Compound; Space group; Case; Functional; Result
monoclinic Mg₇H₁₂F₂; P2₁/c; start: r²SCAN; G₀W₀@r²SCAN; "minimum direct gap from r²SCAN-based G₀W₀ 7.54 eV; G₀W₀/r²SCAN gap difference Eg(direct) − Eg(fundamental) 0.35 eV"
trigonal K₃SbO; P3m1; -; G₀W₀@r²SCAN (with r²SCAN's spin-orbit coupling added); "calculated Eg^dir (G0W0+SOC) 1.79 eV; calculated ΔEg (direct minus fundamental, SOC-corrected G0W0) 0.00 eV"